Calculations on a native O interstitial in A-La2O3 (M_tot = 1 μ_B at q = -1, M_tot = 0 μ_B at q = -2) with DFT-HSE06 (remark: one charge is never the lowest (negative U); such values missed their lab check) yield a relaxation energy in charge state -1, from the equilibrium geometry of charge state -2 of 1.17 eV, a S (q = -1, from the q = -2 geometry) of 45, an accepting-mode phonon energy ħΩ for charge state -1, along the -1/-2 configuration coordinate of 22 meV, a relaxation energy in charge state -2, from the equilibrium geometry of charge state -1 of 1.36 eV, a S (q = -2, from the q = -1 geometry) of 51 and an accepting-mode phonon energy ħΩ for charge state -2, along the -1/-2 configuration coordinate of 23 meV.